Computed values

gaseous Fe(CO)3(CNMe), name: tricarbonyl(methyl isocyanide)iron by binary-encounter-Bethe (BEB) theory on Hartree-Fock orbitals with an ωB97M-V threshold (remark: not checked against measurements; Hartree-Fock's electronic state may differ from DFT's; a ground state's spin is unsure) => total electron-impact ionization cross section at 50 eV 14.1 Å², total electron-impact ionization cross section at 70 eV 15.9 Å², total electron-impact ionization cross section at 100 eV 16.4 Å², total electron-impact ionization cross section at 200 eV 14.2 Å², total electron-impact ionization cross section at 500 eV 9.03 Å², total electron-impact ionization cross section at 1000 eV 5.67 Å²
gaseous W(CO)5(NH3), name: amminepentacarbonyltungsten by binary-encounter-Bethe (BEB) theory on Hartree-Fock orbitals with an ωB97M-V threshold (remark: not checked against measurements; its ionization threshold is unsure; Hartree-Fock's electronic state may differ from DFT's) => total electron-impact ionization cross section at 50 eV 19.7 Å², total electron-impact ionization cross section at 70 eV 21.6 Å², total electron-impact ionization cross section at 100 eV 21.7 Å², total electron-impact ionization cross section at 200 eV 18.1 Å², total electron-impact ionization cross section at 500 eV 11.1 Å², total electron-impact ionization cross section at 1000 eV 6.87 Å²
gaseous Zn(EtCp), name: (ethylcyclopentadienyl)zinc by binary-encounter-Bethe (BEB) theory on Hartree-Fock orbitals with an ωB97M-V threshold (remark: not checked against measurements) => total electron-impact ionization cross section at 50 eV 17.9 Å², total electron-impact ionization cross section at 70 eV 18.8 Å², total electron-impact ionization cross section at 100 eV 18.3 Å², total electron-impact ionization cross section at 200 eV 14.7 Å², total electron-impact ionization cross section at 500 eV 8.91 Å², total electron-impact ionization cross section at 1000 eV 5.51 Å²
gaseous Zr(NH2)(NMe2)2, name: amidobis(dimethylamido)zirconium by binary-encounter-Bethe (BEB) theory on Hartree-Fock orbitals with an ωB97M-V threshold (remark: not checked against measurements; Hartree-Fock's electronic state may differ from DFT's) => total electron-impact ionization cross section at 50 eV 22.1 Å², total electron-impact ionization cross section at 70 eV 23.3 Å², total electron-impact ionization cross section at 100 eV 22.6 Å², total electron-impact ionization cross section at 200 eV 18.0 Å², total electron-impact ionization cross section at 500 eV 10.5 Å², total electron-impact ionization cross section at 1000 eV 6.39 Å²
gaseous RhCp(py), name: (cyclopentadienyl)(pyridine)rhodium by binary-encounter-Bethe (BEB) theory on Hartree-Fock orbitals with an ωB97M-V threshold (remark: not checked against measurements; Hartree-Fock's electronic state may differ from DFT's) => total electron-impact ionization cross section at 50 eV 26.1 Å², total electron-impact ionization cross section at 70 eV 27.8 Å², total electron-impact ionization cross section at 100 eV 27.3 Å², total electron-impact ionization cross section at 200 eV 22.1 Å², total electron-impact ionization cross section at 500 eV 13.1 Å², total electron-impact ionization cross section at 1000 eV 8.00 Å²
gaseous SiMe2(SiMe3), name: dimethyl(trimethylsilyl)silicon by binary-encounter-Bethe (BEB) theory on Hartree-Fock orbitals with an ωB97M-V threshold (remark: not checked against measurements) => total electron-impact ionization cross section at 50 eV 20.9 Å², total electron-impact ionization cross section at 70 eV 21.7 Å², total electron-impact ionization cross section at 100 eV 20.7 Å², total electron-impact ionization cross section at 200 eV 15.8 Å², total electron-impact ionization cross section at 500 eV 9.04 Å², total electron-impact ionization cross section at 1000 eV 5.41 Å²
gaseous Mo(CO)3(NH3), name: amminetricarbonylmolybdenum by binary-encounter-Bethe (BEB) theory on Hartree-Fock orbitals with an ωB97M-V threshold (remark: not checked against measurements; Hartree-Fock's electronic state may differ from DFT's) => total electron-impact ionization cross section at 50 eV 16.2 Å², total electron-impact ionization cross section at 70 eV 17.5 Å², total electron-impact ionization cross section at 100 eV 17.4 Å², total electron-impact ionization cross section at 200 eV 14.3 Å², total electron-impact ionization cross section at 500 eV 8.71 Å², total electron-impact ionization cross section at 1000 eV 5.36 Å²
gaseous Sb(OMe)2, name: dimethoxoantimony by binary-encounter-Bethe (BEB) theory on Hartree-Fock orbitals with an ωB97M-V threshold (remark: not checked against measurements) => total electron-impact ionization cross section at 50 eV 11.7 Å², total electron-impact ionization cross section at 70 eV 12.5 Å², total electron-impact ionization cross section at 100 eV 12.3 Å², total electron-impact ionization cross section at 200 eV 9.87 Å², total electron-impact ionization cross section at 500 eV 5.86 Å², total electron-impact ionization cross section at 1000 eV 3.57 Å²
gaseous SiBr(NMe2)2, name: bromobis(dimethylamido)silicon by binary-encounter-Bethe (BEB) theory on Hartree-Fock orbitals with an ωB97M-V threshold (remark: not checked against measurements) => total electron-impact ionization cross section at 50 eV 21.0 Å², total electron-impact ionization cross section at 70 eV 22.1 Å², total electron-impact ionization cross section at 100 eV 21.3 Å², total electron-impact ionization cross section at 200 eV 16.7 Å², total electron-impact ionization cross section at 500 eV 9.68 Å², total electron-impact ionization cross section at 1000 eV 5.83 Å²
gaseous B(NMe2)2, name: bis(dimethylamido)boron by binary-encounter-Bethe (BEB) theory on Hartree-Fock orbitals with an ωB97M-V threshold (remark: not checked against measurements) => total electron-impact ionization cross section at 50 eV 16.2 Å², total electron-impact ionization cross section at 70 eV 17.3 Å², total electron-impact ionization cross section at 100 eV 16.9 Å², total electron-impact ionization cross section at 200 eV 13.4 Å², total electron-impact ionization cross section at 500 eV 7.88 Å², total electron-impact ionization cross section at 1000 eV 4.78 Å²
gaseous Ti(OiPr)3, name: triisopropoxotitanium by binary-encounter-Bethe (BEB) theory on Hartree-Fock orbitals with an ωB97M-V threshold (remark: not checked against measurements; Hartree-Fock's electronic state may differ from DFT's) => total electron-impact ionization cross section at 50 eV 28.4 Å², total electron-impact ionization cross section at 70 eV 30.9 Å², total electron-impact ionization cross section at 100 eV 30.7 Å², total electron-impact ionization cross section at 200 eV 25.1 Å², total electron-impact ionization cross section at 500 eV 15.1 Å², total electron-impact ionization cross section at 1000 eV 9.23 Å²
gaseous C5Me5, name: pentamethylcyclopentadienyl radical by binary-encounter-Bethe (BEB) theory on Hartree-Fock orbitals with an ωB97M-V threshold (remark: not checked against measurements) => total electron-impact ionization cross section at 50 eV 22.4 Å², total electron-impact ionization cross section at 70 eV 23.8 Å², total electron-impact ionization cross section at 100 eV 23.2 Å², total electron-impact ionization cross section at 200 eV 18.3 Å², total electron-impact ionization cross section at 500 eV 10.7 Å², total electron-impact ionization cross section at 1000 eV 6.48 Å²